adsorbed Al(C2H5)I2 on Al-terminated Al3Ta(110)
functional: r2SCAN+rVV10//rev-vdW-DF2
remark: the same calculation in rev-vdW-DF2 missed its lab check
adsorbate binding energy (negative = attractive): -2.36 eV
formation energy w.r.t. Al(s) + CH4(g) + HI(g) + H2(g): -2.82 eV